First-principles data

Crystal & Theory & Remark & Eth (thermochemical, 0 K) [eV] \\
\hline
gas-phase ion-pair formation e⁻ + GaMe2(CF3) → GaMe2⁺ + CF3⁻ + e⁻ & B2GP-PLYP-D3(BJ)//ωB97X-D3(BJ) & not checked against measurements & 7.47 \\